Computed values

Within G₀W₀@r2SCAN, defect chalcopyrite cadmium gallium telluride in I4̄ is found to have a minimum direct gap from r²SCAN-based G₀W₀ of 2.28 eV and a G₀W₀/r²SCAN gap difference E_g(direct) − E_g(fundamental) of 0.00 eV.